Computed values

rock-salt ZrN(110) [Fm$\bar{3}$m], film 8.1 angstroms in thickness by DFT-PBE -> work function φ 2.90 eV [experimental value: ZrN (Fm-3m): work function = 3.9 eV]
AgRu [P-6m2], (11-20) surface, 8.1 Å film by DFT-PBE -> work function φ 4.32 eV